DFT results

We ran r²SCAN on r²SCAN+rVV10 geometries on a C atom (bonded to 3 H and N) of intact adsorbed HNEtMe on bare RuAl(110) surface (coverage 1.00 × 10¹⁴ cm⁻²) and found that its Bader charge on C in the ground state is 0.28 e, its Bader charge of C with the core hole (hole charge included) is -0.79 e and its gain in QTAIM electron population of the adsorbate due to the core hole (exaggerates the charge transfer) is 0.39.

We ran r²SCAN on r²SCAN+rVV10 geometries on a C atom (in C6H18N3Ti; bonded to 3 H and N; one of 6 alike) of the adsorbed product of the step Ti(NMe2)4 → Ti(NMe2)3* + NMe2* on O(2×2)/Ru(0001) surface with hcp-site O at 1/4 ML coverage (coverage 0.99 × 10¹⁴ cm⁻²) (remark: the product may have lower forms; the hole is probably overscreened in this small cell; a charge-transfer final state, so the main line may lie higher) and found that its Bader charge of C with the core hole (hole charge included) is -0.75 e and its gain in QTAIM electron population of the adsorbate due to the core hole (exaggerates the charge transfer) is 0.68.

We ran r²SCAN on r²SCAN+rVV10 geometries on a C atom (bonded to 3 H and C) of intact adsorbed EtOH on Mo(110) surface with a 1/2 ML (2×1) oxygen overlayer in threefold sites (coverage 0.89 × 10¹⁴ cm⁻²) and found that its Bader charge on C in the ground state is -0.01 e.

We ran r²SCAN on r²SCAN+rVV10 geometries on a C atom (bonded to O and Mo; one of 5 alike) of intact adsorbed Mo(CO)6 on bare monoclinic HfO2(-111) (coverage 0.76 per nm²) and found that its Bader charge on C in the ground state is 0.94 e, its Bader charge of C with the core hole (hole charge included) is 0.44 e, its gain in QTAIM electron population of the adsorbate due to the core hole (exaggerates the charge transfer) is 0.15 and its initial-state C 1s CLS range over like atoms (max − min) is 0.55 eV.

When a C atom (in C7H6O; bonded to H and 2 C; one of 5 alike) of reacted benzaldehyde (turned into C8H9O (with CH3 from the slab, on Si)) on amorphous SiO<sub>2</sub> surface with Si-CH<sub>3</sub> species at an areal density of 4.1 nm⁻² (coverage 0.69 × 10¹⁴ cm⁻²) is calculated with r²SCAN on r²SCAN+rVV10 geometries (remark: one small patch, and a learned potential made the glass; other products may be lower), the Bader charge on C in the ground state is -0.16 e, the Bader charge of C with the core hole (hole charge included) is -1.23 e, the gain in QTAIM electron population of the adsorbate due to the core hole (exaggerates the charge transfer) is 0.13 and the initial-state C 1s CLS range over like atoms (max − min) is 0.09 eV.

When a C atom (in C10H14IrO4; bonded to H and 2 C; C-C 1.40 Å) of the adsorbed product of the step O-H* + Ir(acac)3 → O-Ir(acac)2* + Hacac on hydroxylated alpha-phase Al<sub>2</sub>O<sub>3</sub> (0001) with 15.3 × 10¹⁴ bridging OH groups per cm² (coverage 0.73 × 10¹⁴ cm⁻²) is calculated with r²SCAN on r²SCAN+rVV10 geometries (remark: the product may have lower forms), the Bader charge on C in the ground state is 0.10 e, the Bader charge of C with the core hole (hole charge included) is -1.27 e and the gain in QTAIM electron population of the adsorbate due to the core hole (exaggerates the charge transfer) is 0.20.

We ran r²SCAN on r²SCAN+rVV10 geometries on a C atom (bonded to 3 H and Si; one of 3 alike) of intact adsorbed SiMe3Cl on OH-terminated m-ZrO<sub>2</sub>(-111) (4.5 bridging OH nm⁻²) (coverage 0.75 × 10¹⁴ cm⁻²) (remark: at best metastable, as a reacted form is lower) and found that its Bader charge on C in the ground state is -0.76 e, its Bader charge of C with the core hole (hole charge included) is -1.40 e, its gain in QTAIM electron population of the adsorbate due to the core hole (exaggerates the charge transfer) is 0.06 and its initial-state C 1s CLS range over like atoms (max − min) is 0.19 eV.

We ran r2SCAN meta-GGA on C in an interstitial position in tetragonal copper dialuminide (No. 140) (C at its preferred site, with 4 Al in its coordination shell) and found that its q<sub>Bader</sub>(C) is -2.65 e and its volume of the C atom's Bader basin is 17.8 Å^3.